Simulation summary

Rb2Au3 in #71 (r2SCAN-relaxed structure, a < b < c) was studied in LAK + Boltzmann transport with a constant mean free path (remark: the same calculation in r2SCAN missed its lab check; so anisotropic that a polycrystal's value can lie far from the mean), where its apparent charge-carrier density from the modulus of the mean Hall constant at 295 K equals 1.44 ×10²² cm⁻³ and its Hall mobility per nm of mean free path at 295 K equals 1.40 cm²/Vs.